We ran harmonic transition-state theory on optB88-vdW//rev-vdW-DF2 on CH3OH* → CH2OH* + H* on Ir(111) precovered with 2.9 CH2CHCH2/nm² (A = 1.03 nm²) (remark: the same calculation in rev-vdW-DF2 missed its lab check on clean surfaces' barriers) and found that its log10 of the forward rate constant in s⁻¹ at 200 °C is 2.7, its log10 of the forward rate constant in s⁻¹ at 300 °C is 4.3, its log10 of the forward rate constant in s⁻¹ at 400 °C is 5.4, its log₁₀(k_−1/s⁻¹), reverse step, per site with θ = 1 for each reacting adsorbate, T = 300 °C is 5.9 and its base-10 logarithm of the reaction probability per incident gas molecule at 300 °C, if not blocked by the layer is -6.6.
When dmbd release from adsorbed Ru(dmbd)(CO)3, Ru(dmbd)(CO)3* → Ru(CO)3* + dmbd*, on Ru(10-15) at a NH precoverage of 5.9 nm⁻² (1.69 nm² cell, dmbd: 2,3-dimethylbutadiene) is calculated with harmonic transition-state theory on rev-vdW-DF2 (remark: this method missed its lab check on clean surfaces' barriers; the layer rearranges into a higher form than its reference, and a lower one may exist; an adsorbed state may be short-lived; the search may have missed a lower arrangement of the layer; may be too fast, as any rise to the separated fragments isn't counted), the log10 of the forward rate constant in s⁻¹ at 200 °C is 5.7, the log10 of the forward rate constant in s⁻¹ at 300 °C is 7.1 and the log10 of the forward rate constant in s⁻¹ at 400 °C is 8.1.
When the reaction Ni(CH2CHCH2)(Cp)* → Ni(CH2CCH2)(Cp)* + H* on Si-terminated NiSi2(111) precovered with 5.2 CH2CHCH2 per nm² (A = 1.15 nm²) is calculated with harmonic transition-state theory on r2SCAN+rVV10//rev-vdW-DF2 (remark: the same calculation in rev-vdW-DF2 missed its lab check on clean surfaces' barriers; the surface itself rearranges; the layer rearranges into a lower form than its reference; the layer has a lower arrangement that the search missed; counts from the reactant's rearranged layer; the top may be too high, as its layer is in a higher form than the reactant's; the search may have missed a lower arrangement of the layer; may be too fast, as any rise to the separated fragments isn't counted), the log10 of the forward rate constant in s⁻¹ at 200 °C is -13.3, the log10 of the forward rate constant in s⁻¹ at 300 °C is -9.0 and the log10 of the forward rate constant in s⁻¹ at 400 °C is -6.0.
We ran harmonic transition-state theory on RPBE//rev-vdW-DF2 on MoO2Br2* dissociation to MoOBr2* + O* over Si-precovered, Si-terminated tetragonal MoSi2(112) (16.9 adatoms/nm²) (A = 1.24 nm²) (remark: the surface itself rearranges; the layer rearranges into a lower form than its reference; the layer has a lower arrangement that the search missed; the barrier may be too high, as the path starts above the reactants' lowest state; counts from the reactant's rearranged layer; the top may be too high, as its layer is in a higher form than the reactant's; may be too fast, as any rise to the separated fragments isn't counted) and found that its log10 of the forward rate constant in s⁻¹ at 200 °C is 5.4, its log10 of the forward rate constant in s⁻¹ at 300 °C is 6.6 and its log10 of the forward rate constant in s⁻¹ at 400 °C is 7.5.
We ran harmonic transition-state theory on rev-vdW-DF2 on the reaction RhCl(CO)2* + H* → Rh(CO)2* + HCl* on Si-terminated MnP-type RhSi(011) (axes b < a < c) precovered with 12.6 H per nm² (1.58 nm² cell) (remark: this method missed its lab check on clean surfaces' barriers; the layer rearranges into a higher form than its reference, and a lower one may exist; it may split as it lands; may be too fast, as any rise to the separated fragments isn't counted) and found that its log10 of the forward rate coefficient in s⁻¹ per surface site at 200 °C, for unit coverages of the reactants is 0.2, its log10 of the forward rate coefficient in s⁻¹ per surface site at 300 °C, for unit coverages of the reactants is 2.6 and its log10 of the forward rate coefficient in s⁻¹ per surface site at 400 °C, for unit coverages of the reactants is 4.2.
We ran harmonic transition-state theory on RPBE//rev-vdW-DF2 on the reaction Rh(EtCp)(chd)* + O* → Rh(chd)* + cyclo[C(CH2CH3)CH(O)CHCHCH]* on Rh(100) (chd: 1,3-cyclohexadiene) (remark: the path may rise further; only an estimate, as no saddle converged) and found that its log10 of the forward rate coefficient in s⁻¹ per surface site at 200 °C, for unit coverages of the reactants is 8.1, its log10 of the forward rate coefficient in s⁻¹ per surface site at 300 °C, for unit coverages of the reactants is 8.9, its log10 of the forward rate coefficient in s⁻¹ per surface site at 400 °C, for unit coverages of the reactants is 9.5 and its log₁₀(k_−1/s⁻¹), reverse step, per site with θ = 1 for each reacting adsorbate, T = 300 °C is 1.0.
We ran harmonic transition-state theory on r2SCAN+rVV10//rev-vdW-DF2 on CH2CHCH* → CHCHCH* + H* on Pt(111) (remark: the same calculation in rev-vdW-DF2 missed its lab check on barriers) and found that its log10 of the forward rate constant in s⁻¹ at 200 °C is 6.6, its log10 of the forward rate constant in s⁻¹ at 300 °C is 7.8, its log10 of the forward rate constant in s⁻¹ at 400 °C is 8.6 and its log₁₀(k_−1/s⁻¹), reverse step, per site with θ = 1 for each reacting adsorbate, T = 300 °C is 6.4.
We ran harmonic transition-state theory on rev-vdW-DF2 on the reaction Al(CH3CH(CH2)CH3)(dmap)* → Al(dmap)* + CH3CH(CH2)CH3* on Al-terminated NiAl(100) (dmap: 1-dimethylamino-2-propoxide) (remark: this method missed its lab check on barriers; the saddle has no imaginary mode on a rigid slab) and found that its log10 of the forward rate constant in s⁻¹ at 200 °C is 6.6, its log10 of the forward rate constant in s⁻¹ at 300 °C is 7.6, its log10 of the forward rate constant in s⁻¹ at 400 °C is 8.3 and its log₁₀(k_−1/s⁻¹), reverse step, per site with θ = 1 for each reacting adsorbate, T = 300 °C is 4.6.
We ran harmonic transition-state theory on optB88-vdW//rev-vdW-DF2 on the reaction Al(CH3)I2* → Al(CH3)I* + I* on Al/Cu-terminated η2-CuAl(001) (axes b < c < a) (remark: the same calculation in rev-vdW-DF2 missed its lab check on barriers; the saddle has no imaginary mode on a rigid slab) and found that its log10 of the forward rate constant in s⁻¹ at 200 °C is 9.3, its log10 of the forward rate constant in s⁻¹ at 300 °C is 9.9, its log10 of the forward rate constant in s⁻¹ at 400 °C is 10.4, its log₁₀(k_−1/s⁻¹), reverse step, per site with θ = 1 for each reacting adsorbate, T = 300 °C is 10.1 and its log10 of the reaction probability per gas-surface collision at 300 °C is 0.0.
When the reaction RuCl2* + H* → RuCl* + HCl* on the Al/Ru-terminated RuAl(110) surface is calculated with harmonic transition-state theory on rev-vdW-DF2 (remark: this method missed its lab check on barriers; the barrier may be too low, as DFT didn't follow the whole path; the saddle is mainly another motion than the bond's breaking), the log10 of the forward rate coefficient in s⁻¹ per surface site at 200 °C, for unit coverages of the reactants is -8.1, the log10 of the forward rate coefficient in s⁻¹ per surface site at 300 °C, for unit coverages of the reactants is -4.1, the log10 of the forward rate coefficient in s⁻¹ per surface site at 400 °C, for unit coverages of the reactants is -1.4 and the log₁₀(k_−1/s⁻¹), reverse step, per site with θ = 1 for each reacting adsorbate, T = 300 °C is 6.6.
We ran harmonic transition-state theory on r2SCAN+rVV10//rev-vdW-DF2 on the reaction SiH3N(CH3)2* → SiH2N(CH3)2* + H* on Si-terminated IrSi(011) (axes b < a < c) precovered with 3.8 N(CH3)2 per nm² (A = 1.57 nm²) (remark: the same calculation in rev-vdW-DF2 missed its lab check on clean surfaces' barriers; the layer rearranges into a higher form than its reference, and a lower one may exist; it may split as it lands; may be too fast, as any rise to the separated fragments isn't counted) and found that its log10 of the forward rate constant in s⁻¹ at 200 °C is 9.3, its log10 of the forward rate constant in s⁻¹ at 300 °C is 9.9 and its log10 of the forward rate constant in s⁻¹ at 400 °C is 10.3.
When CH3CH2I* → CH2CH2I* + H* on Mo(110) precovered with 4.5 N(CH3)2/nm² (A = 1.12 nm²) is calculated with harmonic transition-state theory on optB88-vdW//rev-vdW-DF2 (remark: the same calculation in rev-vdW-DF2 missed its lab check on clean surfaces' barriers; the program warned about an electronic state; the layer rearranges into a higher form than its reference, and a lower one may exist; a lower path, on which other bonds change too, may exist; may be too fast, as any rise to the separated fragments isn't counted; a reactant or product has no intact minimum), the log10 of the forward rate constant in s⁻¹ at 200 °C is 2.4, the log10 of the forward rate constant in s⁻¹ at 300 °C is 4.2 and the log10 of the forward rate constant in s⁻¹ at 400 °C is 5.4.